DFT results

crystal & symmetry & system & method & remark & defect formation energy [eV] \\
\hline
LaYSeS & R3m & neutral sulfur-site vacancy, 28-atom host supercell, chemical potentials taken from the elemental phases & DFT-HSE06 & doubtful: it includes the strain energy of another functional's geometry & 4.87 \\
Nb3Ru4Cu & I4/mmm & neutral Cu-on-Nb antisite (14-fold site), 32-atom cell, from the pure elements & r2SCAN+D3(BJ) & - & 1.26 \\